[PET-MAD-S 1.6 (machine-learned potential)] Rb2InBr5 (space group P4/mmm): elastic stiffness coefficient c11 = 26.54 GPa, elastic stiffness coefficient c12 = 2.39 GPa, elastic stiffness coefficient c13 = 4.56 GPa, elastic stiffness coefficient c33 = 46.20 GPa, elastic stiffness coefficient c44 = -0.56 GPa, max. Γ phonon freq. (computed cell) = 196.1 cm⁻¹
[HSE06] Y3Al2 (space group P4/mbm), neutral Al-on-Y antisite (6-fold site), 30-atom cell: density of states N(E) averaged over approximately E_F ± 0.4 eV = 0.764 states/eV per atom